Computed values

C1 Ca1 La1 [C2/m, #12] by r2SCAN meta-GGA → NN C–C separation 1.35 Å, first-neighbor distance r(La–C) 2.44 Å, NN Ca–Ca separation 3.87 Å